First-principles data

Formula  Space group  Case  Functional  Theoretical smallest direct gap [eV]  experiment
GaAl4P5  Imm2  (100) surface, 7.7 Å film  HSE06@PBE  2.130  -
alpha-Bi2O3  P21/c  (010) surface, 4.0 Å film  PBEsol  3.098  bulk Bi2O3 (β, tetragonal, P-421c): band gap = 2.58 eV
Li₃Ga₂AlO₆  C2/m, No. 12  -  HSE06@PBE  6.785  -
LiNbS3  R-3  (11-20) surface, 12.3 Å film  LDA  0.987  -